First-principles data

MnCo2Ga3 [P4/mmm, tetragonal] by r2SCAN -> rms displacement along one axis at 0 K (Mn) 0.044 Å, rms displacement along one axis at 0 K (Co) 0.041 Å, rms displacement along one axis at 0 K (Ga) 0.039 Å
RbCdPO4 [P21/m] by r2SCAN -> rms displacement along one axis at 0 K (Rb) 0.052 Å, rms displacement along one axis at 0 K (Cd) 0.042 Å, rms displacement along one axis at 0 K (P) 0.045 Å, rms displacement along one axis at 0 K (O) 0.065 Å
BaCa5Te6 [C2/m] by r2SCAN+rVV10 -> rms displacement along one axis at 0 K (Ba) 0.040 Å, rms displacement along one axis at 0 K (Ca) 0.056 Å, rms displacement along one axis at 0 K (Te) 0.041 Å
MnRh2S4 [Fd-3m] by r2SCAN -> rms displacement along one axis at 0 K (Mn) 0.045 Å, rms displacement along one axis at 0 K (Rh) 0.032 Å, rms displacement along one axis at 0 K (S) 0.046 Å
YCrTeO6 [P-31c] by r2SCAN+U -> rms displacement along one axis at 0 K (Y) 0.036 Å, rms displacement along one axis at 0 K (Cr) 0.036 Å, rms displacement along one axis at 0 K (Te) 0.028 Å, rms displacement along one axis at 0 K (O) 0.053 Å
Sc2O2(SeO3) [P21/c, monoclinic] by r2SCAN -> rms displacement along one axis at 0 K (Sc) 0.041 Å, rms displacement along one axis at 0 K (Se) 0.038 Å, rms displacement along one axis at 0 K (O) 0.059 Å
Ba2CaB2S6 [C2/m, monoclinic] by r2SCAN -> rms displacement along one axis at 0 K (Ba) 0.044 Å, rms displacement along one axis at 0 K (Ca) 0.054 Å, rms displacement along one axis at 0 K (B) 0.061 Å, rms displacement along one axis at 0 K (S) 0.059 Å
pyrite-type platinum diphosphide by r2SCAN -> rms displacement along one axis at 0 K (Pt) 0.025 Å, rms displacement along one axis at 0 K (P) 0.040 Å
BaH2 [Pnma] by r2SCAN -> rms displacement along one axis at 0 K (Ba) 0.041 Å, rms displacement along one axis at 0 K (H) 0.159 Å
Bi4GeTe6S [P-3m1] by r2SCAN+rVV10 -> rms displacement along one axis at 0 K (Bi) 0.038 Å, rms displacement along one axis at 0 K (Ge) 0.054 Å, rms displacement along one axis at 0 K (Te) 0.040 Å, rms displacement along one axis at 0 K (S) 0.060 Å
NiCr2S4 [C2/m, monoclinic] by r2SCAN -> rms displacement along one axis at 0 K (Ni) 0.046 Å, rms displacement along one axis at 0 K (Cr) 0.042 Å, rms displacement along one axis at 0 K (S) 0.047 Å
infinite-layer LaNiO2 by r2SCAN+U -> rms displacement along one axis at 0 K (La) 0.035 Å, rms displacement along one axis at 0 K (Ni) 0.042 Å, rms displacement along one axis at 0 K (O) 0.061 Å